{"compound": "protonolysis reaction W(CH3O)Cl5(g) + CH3OH(g) → W(CH3O)2Cl4(g) + HCl(g)", "method": "ωB97X-D3(BJ) (ωB97X-V for some structures)", "entropy of the singlet transition state relative to the separated reactants at 298 K and 1 bar [J/(mol K)]": -179.5, "zero-point energy of the singlet transition state relative to the separated reactants [kJ/mol]": 0.1}
{"compound": "C-type yttrium(III) oxide", "system": "vacancy–Si complex (Va(Y)–Si(Y)), charge -1, spin 1/2, on the Y site with 6 O at a mean 2.28 Å and the Y site with 6 O at a mean 2.28 Å, about C1 symmetry, nucleus: Si with 4 O at 1.65 to 1.69 Å, part of the defect, 3.04 Å from the atom with the most spin", "method": "PBEsol on HSE06 geometries", "remark": "this charge is never the stable one; the isotropic part lacks core polarization", "isotropic HFCC of ²⁹Si [MHz]": 4.48, "anisotropic part b of the silicon-29 hyperfine interaction (where A∥ = a + 2b) [MHz]": -0.48}
{"compound": "Ge(100)-(2×1), with one H on each dimer atom", "system": "etch step (*Ge)2(*GeH)GeCl + HCl(g) → (*Ge)(*GeH)GeCl2 + *GeH (HCl breaking the Ge-Ge back bond), 1.28 nm² cell", "method": "HSE06-D3(BJ)//r2SCAN+rVV10", "remark": "its k-points omit Γ, so the gap may be too wide", "computed band gap of the thin slab before the reaction step, including surface states [eV]": 1.76, "slab HOMO energy vs. vacuum before the reaction step [eV]": -5.42, "slab conduction band minimum (CBM) including surface states, relative to vacuum, before reaction [eV]": -3.66, "computed HOMO–LUMO gap of the thin slab at the transition state, including surface states [eV]": 1.70, "computed post-reaction thin-slab bandgap (products adsorbed, surface states included) [eV]": 1.76}
{"compound": "CNH2* dissociation into NH2* and C* on the Si-terminated Mo5Si3(110) surface", "method": "RPBE//rev-vdW-DF2", "remark": "not checked against measurements", "reaction energy E_rxn, non-interacting separate adsorbates [eV]": 0.21}
{"compound": "adsorbate-free Co (0001) facet", "system": "O atom (bonded to C, and to 2 Co of the surface) of intact adsorbed EtCOOH, coverage 1.19 per nm²", "method": "r2SCAN ΔSCF on r2SCAN+rVV10 geometries", "remark": "not checked against measurements", "core-level O 1s binding-energy shift (relative to O bonded to C in gaseous EtCOOH, after adding the adsorbate-free surface's work function) [eV]": -0.41, "initial-state part of the O 1s shift (relative to O bonded to C in gaseous EtCOOH, after adding the adsorbate-free surface's work function) [eV]": 3.03, "final-state (screening) part of the O 1s shift (relative to O bonded to C in gaseous EtCOOH, after adding the adsorbate-free surface's work function) [eV]": -3.44}
{"compound": "hydroxylated HfO2(-111) of the monoclinic phase, with 2.3 terminal and 2.3 bridging OH groups and 2.3 H2O per nm²", "system": "reaction O-H* + WF6 → O-WF5* + HF (first ligand exchange), 1.31 nm² cell", "method": "r2SCAN+rVV10", "slab HOMO energy vs. vacuum before reaction [eV]": -6.56, "lowest unoccupied orbital energy of the unreacted slab on the vacuum scale [eV]": -1.74, "change in the slab's outward dipole per supercell on going from the initial surface to the saddle point [e Å]": -0.41}
{"compound": "cubic C (carbon)", "space_group": "No. 227", "system": "N–B complex (N(C)–B(C)), charge -1, spin 1/2, about Cs symmetry, nucleus: C with 4 C at 1.53 to 1.54 Å, 3.74 Å from the atom with the most spin, mean of 2 alike", "method": "PBEsol on HSE06 geometries", "¹³C Fermi contact term a [MHz]": 15.2, "¹³C anisotropic hyperfine parameter b (A∥ = a + 2b) [MHz]": 0.99, "∫(ρ↑ − ρ↓) dV over the atom's Voronoi cell [electrons]": 0.010}
{"compound": "gas-phase dissociative ionization e⁻ + In(OH)(Me-amd)2 → In(OH)(Me-amd)⁺ + Me-amd + 2 e⁻", "system": "Me-amd: N,N'-dimethylacetamidinato", "method": "PBE0-D3(BJ)//ωB97X-D3(BJ)", "remark": "not checked against measurements", "0 K thermochemical limit for the reaction [eV]": 9.26}
{"compound": "quartz-type germanium oxide", "system": "Co replacing Ge (Co(Ge))", "method": "r2SCAN with HSE06 band edges", "remark": "less sure for a partly filled d or f shell; the host's gap may be too narrow; this method missed its lab check", "(+1/0) CTL above the VBM [eV]": 1.21, "(+1/0) CTL below the CBM [eV]": 4.28, "(0/−1) CTL above the VBM [eV]": 3.37, "(0/−1) CTL below the CBM [eV]": 2.12}
{"compound": "the reaction Mo(PhMe)2* → Mo(cyclo[C(CH2)CHCHCHCHCH])(PhMe)* + H* on Mo(110) precovered with 9.1 CO per nm²", "system": "1.75 nm² cell", "method": "r2SCAN+rVV10//rev-vdW-DF2", "remark": "the same calculation in rev-vdW-DF2 missed its lab check on clean surfaces' barriers", "activation energy from the adsorbed reactant [eV]": 0.18, "E_TS(covered) − E_TS(clean), both relative to the gas phase [eV]": -0.17}
{"compound": "hydroxylated β-Ga2O3(010) with 5.8 terminal and 5.8 bridging OH per nm²", "system": "etch step *Ga + *OH + HBr(g) → *Ga-Br + H2O(g) (HBr turning OH into H2O), 1.37 nm² cell", "method": "HSE06-D3(BJ)//r2SCAN+rVV10", "remark": "not checked against measurements; a barrierless path may exist; a higher saddle may lie on the way; the saddle covers only a later part of the step", "forward barrier from the starting geometry of the path [eV]": 0.24, "E(TS) − E(separated reactants) [eV]": -0.91}
{"compound": "H2O2 cleavage of the Ga-N bond in GaF2(H2O)-NHGa(OH)2(H2O), a cluster model of GaN, in aqueous solution, with the O-O bond of H2O2 left intact", "system": "3 further explicit waters, etchant at 1 mol/L, a path on which the metal first binds the new group", "method": "ωB97M-V/C-PCM//B3LYP-D4", "remark": "this method missed its lab check; the change with temperature is unreliable; the metal has fewer neighbors than in many solids, so may react far more easily than its film; the metal may hold too few waters; ωB97M-V's barriers on metals are below measured ones; forms with a further bridge, which can be much lower, were left out", "log10 of the Eyring rate constant per bond (s⁻¹) at 80 °C and 1 M etchant": 2.0}
{"compound": "clean (100)-oriented TiN surface", "system": "Br atom (bonded to Ti, and to Ti of the surface; one of 4 alike) of intact adsorbed TiBr4, coverage 0.86 per nm²", "method": "PBEsol ΔSCF on r2SCAN+rVV10 geometries", "remark": "its lab check passed, but had no case like this", "Br 3d5/2 binding energy (referenced to the Fermi level, calibrated to one measured line) [eV]": 69.42}
{"compound": "TaC", "space_group": "Fm-3m", "system": "P trapped at a vacancy of Ta, P next to 3 C", "method": "RPBE on rescaled r2SCAN geometries", "remark": "not checked against measurements; the small cell strains the interstitial, raising its energy", "vacancy trapping energy of interstitial phosphorus neglecting zero-point energy (positive when trapping is favorable) [eV]": 5.84, "E_b(P–vacancy) for interstitial P (positive = bound, incl. r²SCAN ZPE) [eV]": 5.86}
{"compound": "isolated Ni atom adsorbed at the B-type ledge of Ir(111) (triangular microfacet geometry)", "method": "transition-state theory on RPBE with r2SCAN+rVV10's prefactor", "remark": "the same calculation in r2SCAN+rVV10 missed its lab check on barriers", "single-path rate of adatom descent at the step via the hopping mechanism at 25 °C [s⁻¹]": 3.2e+06, "single-path rate of adatom descent at the step via the hopping mechanism at 100 °C [s⁻¹]": 5.1e+07, "single-path rate of adatom descent at the step via the hopping mechanism at 250 °C [s⁻¹]": 1.2e+09, "single-path rate of adatom descent at the step via the hopping mechanism at 400 °C [s⁻¹]": 6.7e+09}
{"compound": "α-aluminium oxide", "system": "F–Ca complex (F(O)–Ca(Al)), charge +1, spin 1/2, about C1 symmetry, nucleus: Al with 6 O at 1.85 to 1.97 Å, 1.87 Å from the atom with the most spin", "method": "PBEsol on HSE06 geometries", "remark": "the isotropic part lacks core polarization", "isotropic hyperfine parameter a for ²⁷Al [MHz]": -9.76, "²⁷Al anisotropic hyperfine constant b (A∥ = a + 2b) [MHz]": 0.61}
{"compound": "amorphous In-Ga-Zn oxide (In:Ga:Zn = 1:4:1)", "system": "In atom (neighbours O at 2.13, 2.16, 2.20, 2.21, 2.21 and 2.25 Å; nearest metal Zn at 3.03 Å; 6.15 Å from the defect) at an O vacancy holding one H (charge 0; as H on metal; the missing O was bonded to 1 In and 2 Ga; nearest metals Ga at 1.7 Å, Ga at 2.1 Å, In at 3.0 Å, Ga at 3.2 Å and Ga at 3.3 Å)", "method": "HSE06 on r2SCAN geometries", "remark": "not checked against measurements; a learned potential made the glass; it may ionize in a larger cell; this method's Ga and In couplings were 30 to 70% too small in two measured radicals; the isotropic part lacks core polarization; this form is never the stable one in HSE06", "¹¹⁵In isotropic hyperfine coupling constant [MHz]": 97.0, "¹¹⁵In HFCC (smallest-magnitude principal component) [MHz]": 96.0, "second-strongest principal hyperfine coupling to the indium-115 nucleus [MHz]": 96.0, "principal hyperfine parameter A_ii of ¹¹⁵In (largest in magnitude) [MHz]": 99.0}
{"compound": "hydroxylated anatase TiO2(001), with 4.7 terminal OH per nm²", "system": "reaction O-H* + ZrCl4 → O-ZrCl3* + HCl (first ligand exchange), 1.28 nm² cell", "method": "transition-state theory on HSE06-D3(BJ)//r2SCAN+rVV10", "remark": "r2SCAN+rVV10 missed its lab check on barriers", "log10 k (s⁻¹) for barrier crossing from the adsorbed state, 100 °C": 3.9, "log10 k (s⁻¹) for barrier crossing from the adsorbed state, 200 °C": 5.8, "log10 k (s⁻¹) for barrier crossing from the adsorbed state, 300 °C": 7.0, "log10 k (s⁻¹) for barrier crossing from the adsorbed state, 400 °C": 7.8}
{"compound": "V_Al near the Al0.25Ga0.75N/GaN(0001) interface, with the Al0.25Ga0.75N pseudomorphic", "system": "1.6 Å into the Al0.25Ga0.75N from interface 1, the Ga face, (0001), of GaN against Al0.25Ga0.75N, at a site bonded to 4 N", "method": "r²SCAN", "remark": "one site in one model; the same calculation in HSE06 missed its lab check", "trap energy E_T − E_V for the 0/-1 transition, with respect to the GaN valence band [eV]": 0.97, "trap energy E_T − E_V for the -1/-2 transition, with respect to the GaN valence band [eV]": 1.34, "trap energy E_T − E_V for the -2/-3 transition, with respect to the GaN valence band [eV]": 1.66}
{"compound": "R3m InGaZnO4 with 11.1% of the Zn atoms replaced by Lu (1.4×10²¹ cm⁻³)", "system": "crystal with Ga and Zn in separate layers, periodic array of neutral dopants, at the undoped r2SCAN lattice, no spin-orbit coupling", "method": "r²SCAN", "remark": "the same calculation in HSE06 missed its lab check", "computed doping-induced band gap change between the host-like band edges [eV]": 0.165}
{"compound": "amorphous In-Zn mixed oxide with a molar In-to-Zn ratio of 5:1", "system": "Zn atom (bonded to 4 O; 2.72 Å from the defect) at an O vacancy (charge +2; the missing O was bonded to 2 In and 2 Zn; nearest metals Zn at 2.3 Å, In at 2.4 Å, In at 2.4 Å, Zn at 2.7 Å and In at 3.8 Å)", "method": "HSE06 on r2SCAN geometries", "remark": "such values missed their lab check; a learned potential made the glass; the sign means little, as η is near 1", "C_Q(⁶⁷Zn) [MHz]": -32.1}
{"compound": "alpha-quartz silicon dioxide", "space_group": "No. 154", "system": "Hf–Hf complex (Hf(Si)–Hf(Si)), charge -1, spin 1/2, about C1 symmetry, nucleus: Hf with 4 O at 1.95 to 1.98 Å, part of the defect and with the most spin", "method": "DD-PBE0 on HSE06 geometries", "remark": "hardly checked against measurements for such a metal; the orbital term is left out, and may be large; the isotropic part lacks core polarization", "¹⁷⁷Hf isotropic hyperfine parameter a_iso [MHz]": 362, "axial part (A∥ − A_iso)/2 of the ¹⁷⁷Hf hyperfine tensor [MHz]": 11.8}
{"compound": "beta-silicon nitride", "system": "Si–B complex (Si(N)–B(Si)), on the N site with 3 Si neighbours at a mean 1.73 Å, net spin 0 μB at charge 0 and 1 μB at charge -1", "method": "r²SCAN", "remark": "the same atoms are lower as another defect; one charge is never the lowest (negative U); such values missed their lab check", "Franck–Condon energy E_FC in final charge state 0, from the ground-state geometry of initial charge state -1 [eV]": 1.05, "electron–phonon coupling strength (Huang–Rhys factor) in charge state 0, from the geometry of charge state -1": 20, "ħΩ (charge 0, 0/-1 configuration coordinate) [meV]": 46, "Franck–Condon energy E_FC in final charge state -1, from the ground-state geometry of initial charge state 0 [eV]": 1.45, "electron–phonon coupling strength (Huang–Rhys factor) in charge state -1, from the geometry of charge state 0": 37, "ħΩ (charge -1, 0/-1 configuration coordinate) [meV]": 35}
{"compound": "gaseous Mo(OH)", "system": "name: hydroxomolybdenum", "method": "binary-encounter-Bethe (BEB) theory on G0W0 levels//ωB97X-D3(BJ)", "remark": "not checked against measurements", "maximum total electron-impact ionization cross section [Å²]": 9.04, "incident electron energy at maximum ionization cross section [eV]": 68}
{"compound": "the reaction SiH3Cl* → SiH3* + Cl* on Si-terminated IrSi(011) (axes b < a < c) precovered with 2.5 CH2CHCH2 per nm²", "system": "1.57 nm² cell", "method": "optB88-vdW//rev-vdW-DF2", "remark": "not checked against measurements", "reaction energy E_rxn, non-interacting separate adsorbates [eV]": -1.46}
{"compound": "HI adsorbed on Rh(111) precovered with 1.9 (EtCp) per nm²", "system": "1.57 nm² cell", "method": "RPBE//rev-vdW-DF2", "remark": "the same calculation in rev-vdW-DF2 missed its lab check on clean surfaces; an adsorbed state may be short-lived; the clean surface was searched harder than the layer; the clean surface's cell may differ in width", "adsorption energy penalty vs. the clean surface (positive = weaker binding) [eV]": 0.33}
{"compound": "solid Mg(C5Me5)(C2H12B2N)(thf) (C2H12B2N has SMILES [BH3-][N+]([BH3-])(C)C)", "system": "molecular crystal, space group P21/c, 4 formula units per primitive cell", "method": "r2SCAN-D4//rev-vdW-DF2", "remark": "the same calculation in rev-vdW-DF2 missed its lab check on differences between like compounds; melting and decomposition are ignored; this method overstates metal-organics' vapor pressures, on average over tenfold", "log₁₀[p_vap(25 °C)/Pa]": -2.2, "log₁₀[p_vap(125 °C)/Pa]": 2.8, "log₁₀[p_vap(175 °C)/Pa]": 4.4, "log₁₀[p_vap(225 °C)/Pa]": 5.7, "T_sub(P_vap = 1 Torr) [K]": 381}
{"compound": "adsorbate-free Cu (111) facet", "system": "C atom (in C2H4; bonded to 2 H and C, and to Cu of the surface; one of 2 alike) of the adsorbed product of the step Et* → CH2=CH2* + H* (earlier: Et is adsorbed alone), coverage 1.14 per nm²", "method": "r2SCAN on r2SCAN+rVV10 geometries", "remark": "the product may have lower forms", "ground-state partial charge on C from Bader analysis [e]": -0.18, "net Bader charge of the core-ionized carbon atom, core-hole charge included [e]": -1.26, "gain in QTAIM electron population of the adsorbate due to the core hole (exaggerates the charge transfer)": 0.80}
{"compound": "single Ir atom inserted into an amorphous SiCN:H network with 21 at.% H", "system": "charge -1, mean over cells' lowest sites", "method": "r²SCAN", "remark": "the glass is a bond-switching model; the guest binds to a flaw of the glass in some cells", "QTAIM charge of Ir [e]": -1.42, "net magnetic moment (spin) [μ_B]": 0.0}
{"compound": "the reaction MoOBr3* → MoBr3* + O* on Si-terminated hexagonal MoSi2(10-11)", "method": "optB88-vdW//rev-vdW-DF2", "remark": "the same calculation in rev-vdW-DF2 missed its lab check; the surface itself rearranges; further bonds break past the saddle", "activation energy from the adsorbed reactant [eV]": 0.87}
{"compound": "intermediate in the aqueous cleavage of the Si-C bond of Si(OH)2-CH2 in the ring Si(OH)2CH2(SiH2CH2) (a cluster model of SiC or SiCO) by HF", "system": "3 further explicit waters, etchant at 1 mol/L, associative path; at this point: adduct", "method": "B3LYP-D4/C-PCM", "Si-C bond distance (bond to the leaving group) [Å]": 1.997, "new-bond length d(Si–F) [Å]": 1.781, "∠(new bond, bond to LG) [degrees]": 178}
{"compound": "4H-SiC", "space_group": "P63mc", "system": "vacancy of Si next to interstitial H, on the hexagonal site of Si, net spin 2 μB at charge -1 and 1 μB at charge -2, in a metastable form at charge -2", "method": "HISS", "remark": "the spin is unsure; this method missed its lab check", "(−1/−2) CTL above the VBM [eV]": 2.61, "(−1/−2) CTL below the CBM [eV]": 1.07}